First-principles data

| Formula | Space group | System | Functional | Result |
|---|---|---|---|---|
| Co$_{4}$GeMn$_{4}$Si$_{3}$ | Pm, No. 6 | - | DFT (r2SCAN) | shear modulus 85 GPa; Young's modulus 219 GPa |
| Ag$_{2}$GeHgS$_{2}$Se$_{2}$ | C2, No. 5 | (100) surface plane | r2SCAN+rVV10 | surface energy 0.4 J/m² |
| Lu5Ga3 | P63/mcm | temperature: 1200 | PET-MAD corrected by r2SCAN, by classical dynamics at 300 K | linear thermal expansion at 300 K in dynamics under a potential corrected by DFT 12.9 10⁻⁶/K |
| I$_{8}$Na$_{2}$Sn$_{3}$ | C2/m, No. 12 | - | r2SCAN+rVV10 | density 4.56 g/cm³; energy above competing phases 29 meV/atom; cohesive energy 2.65 eV/atom |